DFT-r2SCAN gives trigonal IrGaInO$_{6}$ in P$\bar{3}$1c a nearest neighbours (Ir–O) of 1.92 Å, a nearest neighbours (Ga–O) of 1.97 Å and a nearest neighbours (In–O) of 2.19 Å.